Experiment gives La2O3 (P-3m1) a formation enthalpy of -428.7 kcal/mol (hexagonal, 298.15 K).
Q: What does HSE give for hexagonal lanthana?
A: The formation energy from the elements is -3.51 eV atom⁻¹.

Q: What does r2SCAN+rVV10 give for 1T-silicon ditelluride (P3̄m1, trigonal)?
A: The E_exf per unit area is 18.9 meV/Å² and the exfoliation energy without dispersion correction is 4.2 meV/Å².

Q: What does DFT-LDA give for Co₄Zr₃Si₄ (Immm, orthorhombic)?
A: The theoretical density is 6.99 g cm⁻³, the E_compound − E_competing phases is 15 meV/atom and the electronic density of states at the Fermi level N(EF) is 0.74 per eV per atom.

Task: estimate the r2SCAN+rVV10 result for the BeZn₂CdTe₄(001) surface (P4̄2m, tetragonal).
Answer: surface energy γ 0.52 J/m2

Q: What does a learned potential, on slabs that it relaxed and DFT didn't give for Pb₄Mn₄W (C2/m, monoclinic)?
A: The mean surface energy γ of the equilibrium morphology (slabs relaxed by ML force field, not by DFT) is 0.55 J/m2, the Wulff area fraction of the main facet family from slabs relaxed with a machine-learning potential but not with DFT is 36 %, the Wulff shape flatness (MLIP-relaxed slabs, no DFT relaxation) is 1.02, the elongation of the Wulff construction from slabs optimized with a machine learning interatomic potential but not with DFT is 1.89 and the equilibrium morphology sphericity (slabs optimised by ML potential, not by DFT) is 0.84.

Q: What does r2SCAN+rVV10 give for defect chalcopyrite zinc gallium selenide?
A: The modulus of elasticity in shear is 29 GPa and the Young's modulus is 71 GPa.

Task: estimate the r²SCAN result for ZnIr2S4 (Fd-3m).
Answer: modulus of elasticity in shear 55 GPa and Young's modulus 144 GPa

Q: What does r²SCAN give for AlCoBeO₄ (Pnma, orthorhombic)?
A: The K0 is 246 GPa.

Task: estimate the GGA-PBEsol result for ZrYAs₂ (R3̄m, rhombohedral).
Answer: magnetization M 0.00 Bohr magnetons per atom

Q: What does r²SCAN give for the CuPt₂B(130) surface (Cmcm, orthorhombic)?
A: The H₂O adsorption energy ΔE_ads in the molecular state from r2SCAN is -0.52 eV.

Task: estimate the r2SCAN+rVV10 result for 2H-VSe2 (P63/mmc).
Answer: theoretical density 5.64 g cm⁻³, E_compound − E_competing phases 6 meV/atom and E_coh 4.30 eV atom⁻¹

Task: estimate the HSE result for RhPb₁₅S₃₂ (C2, monoclinic) (remark: the magnetic order is undecided).
Answer: highest magnetic moment on any atom 0.21 μB and magnetic polarization J 0.01 T

Task: estimate the r²SCAN result for Y₈Si₅ (I4/mcm, tetragonal).
Answer: modulus of elasticity in shear 39 GPa and Young's modulus 98 GPa

Task: estimate the r2SCAN+rVV10 result for the NdTlS₂(0001) surface (R3̄m, rhombohedral) (another termination) (remark: may be polar).
Answer: surface energy γ 0.89 J/m2

Task: estimate the r2SCANh result for Nb₃BiAgNa₁₁O₁₆ (Cm, monoclinic).
Answer: calculated VBM–CBM gap 2.61 eV

Task: estimate the HSE result for W₇S₂₂ (P1, triclinic).
Answer: calculated VBM–CBM gap 2.03 eV